Calculated properties

Q: What does HISS give for CaLaCu4 (Imm2) (same cell size and shape as CaLaAu4)?
A: The density of states within about 0.2 eV of the Fermi level is 0.507 states/eV per atom.

Q: What does DFT (PBEsol) give for Mg3Zr2Ru (P4/mmm)?
A: The density of states within about 0.2 eV of the Fermi level is 0.934 states/eV per atom, the Drude plasma energy (mean over directions) is 4.071 eV, the Drude plasma energy (in the basal plane) is 4.701 eV, the Drude plasma energy (along c) is 2.350 eV, the resistivity times mean free path, ρλ (mean over directions) is 11.91 10⁻¹⁶ Ω m² and the resistivity times mean free path, ρλ (in the basal plane) is 9.010 10⁻¹⁶ Ω m².